| compound | case | theory | remark | ΔG‡ at 25 °C (maximum rise in G from the reactants or any prior minimum) [kJ mol⁻¹] | log10 of the per-bond transition state theory rate in s⁻¹ at 25 °C in 1 M etchant |
|---|---|---|---|---|---|
| aqueous cleavage of the Si-O bond of Si(OSiH3)2(CH3)-OSiH3 (a cluster model of a low-k organosilicate) by water (helped by F⁻) | extra explicit waters: 3, etchant: 1 M, mechanism: associative | r2SCAN-D4/SMD//B3LYP-D4 | this method missed its lab check | 80.7 | -1.3 |
| the aqueous cleavage of the Nb-O bond of NbO(OH)2-ONbO(OH)2 (a cluster model of Nb2O5) by OH⁻ | 3 further explicit waters, etchant at 1 mol/L, hydrolysis | LC-ωPBE-D3(BJ)/SMD//B3LYP-D4 | this method missed its lab check; rough, as its top isn't a saddle; the metal has fewer neighbors than in many solids, so may react far more easily than its film; the metal may hold too few waters; ωB97M-V's barriers on metals are below measured ones; forms with a further bridge, which can be much lower, were left out | 25.1 | 8.4 |